First-principles data

Calculations on the reaction Si-O + H2O → Si-OH + H-O of one molecule with one Si-O bond in amorphous SiOₓ with x = 1.75 (modelled as Si40O70) (lowest found in a search over such bonds) with PBE0-D3(BJ) on r2SCAN+rVV10 geometries (remark: the same calculation in r2SCAN+rVV10 missed its lab check on reaction energies; the glass is a bond-switching model) yield an energy change on reaction, starting from the free gas and the gas-free glass (negative when favoured) of -0.62 eV.
With optB88-vdW//rev-vdW-DF2, we obtain for the Ru(OH)F4* + H* → RuF4* + H2O* step on the (0001) surface of Ru (remark: this method puts whole depositions too far uphill) a reaction energy for separately adsorbed reactants and products of 0.25 eV.
With RPBE//rev-vdW-DF2, we obtain for the reaction SiH2I2* → SiHI2* + H* on Si-terminated TiSi(210) (axes b < c < a) (remark: not checked against measurements; a bond is so stretched that an adsorbate may be little more than its pieces) a reaction energy for separately adsorbed reactants and products of -0.13 eV.
Calculations on the surface reaction TaI5(ads) + SiH3(ads) → TaI4(ads) + SiH3I(ads) on Si-terminated TaSi2(10-12) with optB88-vdW//rev-vdW-DF2 (remark: this method puts whole depositions too far uphill) yield a reaction energy for separately adsorbed reactants and products of 0.10 eV.
Calculations on the reaction CoCp2 → Co(C5H5)* + C5H5* (CoCp2 = bis(cyclopentadienyl)cobalt) on Cu2O(100) with a bridging OH density of 5.6 nm⁻², as a model of the native oxide on Cu (A = 1.43 nm² per cell) with optB88-vdW//r2SCAN+rVV10 (remark: not checked against measurements) yield an energy change of reaction from isolated reactants to adsorbed products of 0.79 eV.
Calculations on dissociation of H from adsorbed BH2OC(CF3)(CHC(CF3)(O)), leaving BHOC(CF3)(CHC(CF3)(O))* with H* also adsorbed, at Ir(111) with rev-vdW-DF2 (remark: not checked against measurements; a bond is so stretched that an adsorbate may be little more than its pieces) yield a reaction energy for separately adsorbed reactants and products of -0.47 eV.
Calculations on the reaction NH2* + triazole → C2H2N3* + NH3 (triazole = 1,2,4-triazole) on a-Si3N4 slab terminated by NH2 (4.3 nm⁻²) and NH (4.3 nm⁻²) (A = 1.16 nm² per cell) with r2SCAN+rVV10 (remark: not checked against measurements; its edge-sharing tetrahedra may be unusually reactive; one patch of a glass that a learned potential made; the slab has a lower form) yield an energy change of reaction from isolated reactants to adsorbed products of -0.76 eV, a ΔE_rxn (separated reactants → separated products) of -0.29 eV and a by-product desorption energy of 0.46 eV.
Calculations on the reaction MoO2Cl2 → MoO2Cl* + Cl* at a full inhibitor layer of ethanethiol (bound by EtSH → C2H5S* + ½ H2; 5.9 per nm²) on clean (110) surface of molybdenum (A = 1.54 nm² per cell) with rev-vdW-DF2//r2SCAN+rVV10 (remark: not checked against measurements) yield an energy change of reaction from isolated reactants to adsorbed products of -1.85 eV.
With optB88-vdW//rev-vdW-DF2, we obtain for the splitting of adsorbed Al(N(CH3)2)2Cl into surface-bound Al(N(CH3)2)2 and one chlorine adatom on the aluminum-terminated (110) face of Al3Ti (remark: this method puts whole depositions too far uphill) a reaction energy for separately adsorbed reactants and products of 0.37 eV.
Calculations on the reaction CH2C(C)NCHC* + O* → CHC(C)NCHC* + OH* on Ni(111) with RPBE//rev-vdW-DF2 (remark: not checked against measurements) yield a reaction energy for separately adsorbed reactants and products of 0.35 eV.
Calculations on CH3N(CH)CHCHN(CH2)CH2* -> CH3N(C)CHCHN(CH2)CH2* + H* on δ-Ni2Si(100) with Ni termination, in the b < a < c setting with RPBE//rev-vdW-DF2 (remark: not checked against measurements) yield a reaction energy for separately adsorbed reactants and products of 0.38 eV.
With rev-vdW-DF2//r2SCAN+rVV10, we obtain for the reaction O-[C4H12NSi]* + HfCp2Cl2 → O-Hf(C5H5)2Cl* + [C4H12NSi]Cl (HfCp2Cl2 = dichlorobis(cyclopentadienyl)hafnium) at a full inhibitor layer of bis(dimethylamino)dimethylsilane (bound by SiMe2(NMe2)2 + H* → SiC4H12N* + C2H7N; 1.7 per nm²), less one molecule per cell, on amorphous HfO2 with 6.7 OH per nm² (1.19 nm² cell) (remark: not checked against measurements; one patch of a glass that a learned potential made) an energy change of reaction from isolated reactants to adsorbed products of 1.00 eV and a ΔE_rxn (separated reactants → separated products) of 0.71 eV.